First-principles data

r2SCAN predicts that SbVO4 [Cmc2_1, orthorhombic] has a formation energy per atom of -2.04 eV/atom.
LAK predicts that Co5Pd [P-3m1, trigonal] (on the lattice of Ir5Pd) has an average DOS within approximately ±0.2 eV of the Fermi level of 0.971 states/eV per atom, a spin polarization near the Fermi level of -72.10 % and a largest single-site spin moment (m_max) of 2.170 μ_B.
TM gives MgSc2Fe [P4/mmm, tetragonal] an average DOS within approximately ±0.2 eV of the Fermi level of 0.393 states/eV per atom.
PBEsol predicts that CrAl3 [I4/mmm, tetragonal] (remark: not the ground state) has an average DOS within approximately ±0.2 eV of the Fermi level of 0.484 states/eV per atom, a spin polarization near the Fermi level of 18.17 % and a largest single-site spin moment (m_max) of 2.114 μ_B.